Calculated properties

Crystal	Space group	Case	Method	Result
HgGa4As4S	No. 160	-	MACE-MPA-0 (machine-learned potential)	elastic modulus C44 23.88 GPa; polycrystalline Poisson's ratio ν (Hill average) 0.303; vL (polycrystal) 4.149 km s⁻¹; transverse wave speed cT in a polycrystalline solid 2.206 km s⁻¹; elastic-constant Debye temperature TD 253.1 K
Ir4Ni5	I4/mmm	(110) surface, 22.0 Å film	r2SCAN	WF 5.24 eV